Calculated properties

| crystal | space group | case | method | remark | result |
|---|---|---|---|---|---|
| MgZnMnO4 (magnesium zinc manganese oxide) | Imma | - | PBE+U | - | volume 10.7 Å³ per atom |
| Hf4ZnSn | C2/m | +1.5% biaxial strain in the (001) plane | PBEsol | - | lattice constant a 10.79 Å; lattice constant b 3.701 Å; lattice constant c 6.481 Å; density 12.10 g/cm³; mean distance to the nearest neighbour 2.934 Å; shortest distance from Sn to its first shell of neighbours 2.993 Å |
| Ti2CO | R-3m | - | MACE-MPA-0 (machine-learned potential) | without LO-TO splitting | highest zone-center phonon 556 cm⁻¹ |
| Mg3Zn5O8 (magnesium zinc oxide) | P3m1 | 38% unlike-species pairs, P3m1 ordering | PBE+D3(BJ) | doubtful: it includes the strain energy of another functional's geometry | formation energy -1.93 eV per atom |
| Zr-Pt compound ZrPt | Pm-3m | - | PBE | - | density of states within about 0.2 eV of the Fermi level 1.012 states/eV per atom |
| Mo3WS3Se5 | P3m1 | +4.5% shear, axes [0001] and [1-100] | PBE+D3(BJ) | doubtful: the gap is so narrow that the bands may be inverted | electron effective mass 0.62 electron masses |
| Cu-Ta compound CuTa | Cmcm | - | EAM (force field) | doubtful: it relaxed to a cell whose proportions differ from the given one's by over 8% | volume 14.3 Å³ per atom |
| TiSiO4 (titanium orthosilicate) | P63mc | in the unit cell of SnSiO4 | r2SCAN+rVV10 | - | electron effective mass 3.26 electron masses |
| TaNbV2O10 (tantalum niobium vanadium oxide) | Pm | - | r2SCAN | without LO-TO splitting | highest zone-center phonon 995 cm⁻¹ |
| Mn-Fe compound MnFe2 | C2/m | uniaxial strain ∥ [100]: -2.25% | rSCAN | doubtful | magnetic moment 0.00 μB per atom |
| Bi2Pb2O7 | Fd-3m | - | MACE-MPA-0 (machine-learned potential) | - | shear modulus (Hill average) 45.59 GPa; Young's modulus (Hill average) 118.8 GPa; elastic constant C11 158.6 GPa; elastic constant C12 71.74 GPa; elastic constant C44 47.08 GPa; Poisson's ratio (Hill average) 0.303 |
| Cu3CSe | Pmmm | +0.5% uniaxial strain along [100] | PBE | - | longest distance from Cu to its first shell of neighbours 2.003 Å; mean transverse strain -0.132 % |
| Pb2ZrTaO6 (lead zirconium tantalum oxide) | P4/mmm | -1.5% (001) biaxial strain | WC | - | density of states within about 0.2 eV of the Fermi level 0.419 states/eV per atom; energy relative to the unstrained cell 7.879 meV/atom; mean in-plane stress, positive in tension -6.206 GPa |
| TiReS4 (titanium rhenium sulfide) | P-6m2 | - | r2SCAN+D3(BJ) | - | magnetic moment 0.12 μB per atom |
| HfTi2VO8 (hafnium titanium vanadium oxide) | P2/m | - | PBEsol | - | volume 10.7 Å³ per atom |
| ScInGa2S6 (scandium indium gallium sulfide) | P-3m1 | - | SevenNet-l3i5 (machine-learned potential) | - | formation energy -0.80 eV per atom |
| Ca-Mg-Nd compound CaMg4Nd | R3m | - | PBEsol | - | lattice constant a 6.133 Å; lattice constant c 15.02 Å; density 2.866 g/cm³; mean distance to the nearest neighbour 3.237 Å |
| Ti2HfMoC4 (titanium hafnium molybdenum carbide) | C2/m | uniaxial strain ∥ [010]: -2.4% | LDA | - | density of states within about 0.2 eV of the Fermi level 0.344 states/eV per atom; energy relative to the unstrained cell 9.457 meV/atom; uniaxial stress, positive in tension -12.23 GPa |
| TiBaO2S | Pm | -2.4% [010] uniaxial strain, lateral dimensions fixed | r2SCAN | - | theoretical band gap 2.06 eV |
| CaFCl | P4/nmm | +0.75% (001) biaxial strain | PBEsol0 | - | theoretical smallest direct gap 7.815 eV |
| CsCl-type cesium bromide | Pm-3m | -1.2% (110) biaxial strain | LDA | - | lowest optical phonon at the zone centre (negative if imaginary) 82.50 cm⁻¹ |
| HfSnSiO6 | P2 | - | PBE | - | electron effective mass 0.85 electron masses |
| AlMoN2 | P-3m1 | at 6 GPa | PBEsol | - | change in volume -1.842 % |
| Co-Cu compound CoCu | Pmm2 | - | PBEsol | - | density of states within about 0.2 eV of the Fermi level 1.083 states/eV per atom; spin polarisation near the Fermi level -68.46 %; largest spin moment on one atom 1.592 μB |